Calculated properties

We ran HSE06 on the (10-10) surface of Mg4Pt2PdAu in R-3m (5.2 Å film) and found that its electronic density of states near the Fermi level (within about 0.2 eV) is 0.275 states/eV per atom.
When Pd7Ni5 in C2/m, monoclinic is calculated with SOGGA, the electronic density of states near the Fermi level (within about 0.4 eV) is 1.506 states/eV per atom, the spin polarisation in the vicinity of the Fermi level is -56.39 % and the highest spin moment of any atom is 0.856 Bohr magnetons.
We ran MS0 on iron incorporated on the manganese sublattice (8-fold site) in Ti2WMn3 in P4/mmm, tetragonal (16.7% Fe) and found that its net spin magnetisation per cell is 0.001 Bohr magnetons and its highest spin moment of any atom is 0.007 Bohr magnetons.
We ran rev-vdW-DF2 on a (110)-oriented La2InGa surface in Fm-3m, cubic (8.1 Å film) and found that its electronic density of states near the Fermi level (within about 0.2 eV) is 1.236 states/eV per atom.